Calculated properties

Formula	Case	Theory	Remark	Result
a-SiO2 (4.1 OH/nm²)	reaction C2H6ClOSi* + H* → C2H7ClOSi at a full inhibitor layer of dichlorodimethylsilane (bound by SiMe2Cl2 + H* → SiC2H6Cl* + HCl; 2.8 per nm²), slab cell with a surface area of 1.45 nm²	HSE06-D3(BJ)//r²SCAN+rVV10	r2SCAN+rVV10 missed its lab check on layers' densities and losses; one patch of a glass that a learned potential made; the slab has a lower form	activation barrier 1.87 eV; reaction energy excluding product desorption 1.81 eV; energy of reaction to the separated products 2.51 eV; energy cost of desorbing the volatile by-product 0.70 eV
Si(111):H (1 H per top Si)	etch step (*Si)Si(OH)3 + HF(g) → *SiH + SiF(OH)3(g) (HF breaking the last Si-Si back bond), 1.15 nm² slab model	r²SCAN+rVV10	this method missed its lab check on barriers	energy barrier from the adsorbed reactants to the transition state 1.55 eV; barrier height relative to the separated reactants 0.97 eV; activation energy of the reverse reaction starting from the adsorbed products 2.53 eV